Computed values

With r²SCAN+rVV10, we obtain for TbHg(110) deposited on RuSi(110) a minimum atom–atom distance between film and substrate of 2.61 angstrom and an interface dipole Δ of -1.68 eV.